formula; space group; theory; mean atomic volume [Å3/atom]
Mg₂La₂Ag₂SiGe₃; C2, #5; r²SCAN; 21.2
InAl3As4; P3m1; HSE; 24.2